First-principles data

Compound	Symmetry	Theory	Result
ordered Ge0.75Si0.25	P-4m2	PBEsol	C33 126.5 GPa; C44 64.96 GPa; Poisson's ratio (Hill) 0.212; empirical Vickers hardness estimate 8.036 GPa; aggregate compressional wave velocity VP 5.600 km/s; transverse wave speed cT in a polycrystalline solid 3.385 km/s
Nb2BAs	P63/mmc	PBEsol	C33 369.4 GPa; C44 200.0 GPa; Poisson's ratio (Hill) 0.235; aggregate compressional wave velocity VP 7.014 km/s; transverse wave speed cT in a polycrystalline solid 4.129 km/s; Debye temperature (elastic) 558.0 K